Calculated properties

Crystal  Case  Functional  Remark  Result
thermal ALD of ZrAl3 on Al-terminated D023-ZrAl3(110) from ZrCpCl3, then Al(CH3)3  doses: 10 Pa for 2 s then 100 Pa for 10 s, with 5 s purges  a mean-field microkinetic model on rev-vdW-DF2 (worse than guessing on published processes)  this model missed its lab check; the model has no sink for the precursor's carbon, so any that stays limits growth; no growth of ZrAl3, with solid ZrC favoured; that may be false, as this functional puts deposition too far uphill  net Al loading per cycle at T = 100 °C 0.00 atoms/nm²; net Zr loading per cycle at T = 100 °C 0.00 atoms/nm²
thermal ALD of CuAl on Al/Cu-terminated η2-CuAl(001) (axes b < c < a) from [CuI]3, then AlI3, then H2  doses: 10 Pa for 2 s then 100 Pa for 10 s then 100 Pa for 10 s, with 5 s purges  a mean-field microkinetic model on r2SCAN+rVV10//rev-vdW-DF2 (worse than guessing on published processes)  this model missed its lab check; growth may be false or begin too cold, as the functionals may put it too far downhill; growth from the precursor alone may be false; unlimited, CVD-like growth from an endless supply of gas, off the film's composition  net Al loading per cycle at T = 300 °C 0.00 atoms/nm²; net Cu loading per cycle at T = 300 °C 2500 atoms/nm²; net Al loading per cycle at T = 400 °C 0.00 atoms/nm²; net Cu loading per cycle at T = 400 °C 42000 atoms/nm²
thermal ALD of Ni2Al3 on Al-terminated Ni2Al3(10-11) from Ni(Me-amd)2, then Al(N(CH3)2)3, then H2  doses: 10 Pa for 2 s then 100 Pa for 10 s then 100 Pa for 10 s, with 5 s purges, Me-amd: N,N'-dimethylacetamidinate  a mean-field microkinetic model on rev-vdW-DF2 (worse than guessing on published processes)  this model missed its lab check; growth from the precursor alone may be false; the precursor already loosens a ligand as it lands; the model has no sink for the precursor's carbon, so any that stays limits growth; saturation is unsure, as dense layers rebuild the surface; by-products leave only because the model's crowding weakens their binding; unlimited, CVD-like growth from an endless supply of gas, off the film's composition, with solid C favoured; not yet steady  net Al loading per cycle at T = 300 °C 0.00 atoms/nm²; net Ni loading per cycle at T = 300 °C 15000 atoms/nm²